Computed values

the (20-3) monoclinic C₄Ti₂V₃ surface in C2/m was studied in r2SCAN, where its work function equals 4.08 eV.

Within the RPA on the volume (on r2SCAN's orbitals), SrCo2H6 in Pmma is found to have a RPA equilibrium volume of 8.73 Å³/atom.

cubic CaLiSb in F-43m was studied in r2SCAN, where its V/N equals 29.9 Å³/atom.

triclinic B₄Ni₃O₁₀Zn in P1 was studied in r2SCAN+U, where its shear modulus G equals 58 GPa and its modulus of elasticity in tension equals 153 GPa.

Within PBEsol+DMFT at 600 K, tetragonal N₄NbTi₄ in I4/m is found to have a relative DMFT spectral weight of the magnetic ions at the poorer gap edge (taken as 0 for no gap or a gap set by a wide band) of 0.00 %.

Within HSE06, monoclinic barium disilicate is found to have a computed bandgap energy of 6.57 eV.

Within HSE06, triclinic Na₂LiP₃O₉·4H₂O in P-1 is found to have a computed smallest direct gap of 7.24 eV.

Within r2SCAN+rVV10, trigonal Mo₂Se₃Te in P3m1 is found to have a bulk modulus K of 48 GPa.

Ruddlesden–Popper Ba₃O₇Zr₂ was studied in HSE06, where its computed bandgap energy equals 4.68 eV.

orthorhombic Cu₃KSe₅Tm₂ in Cmcm was studied in r2SCAN+rVV10, where its bulk modulus K equals 56 GPa.

tetragonal Pt₄S₃Se in P-4m2 was studied in derived from G0W0@HSE06, where its band gap increase from HSE06 to G0W0 equals 0.14 eV.

Within r2SCAN, tetragonal Cs₂H₄Mg in I4/mmm is found to have a crystal density of 3.57 g/cc, an energy relative to the most stable decomposition products of 6 meV/atom and a cohesive energy E_c of 2.10 eV per atom.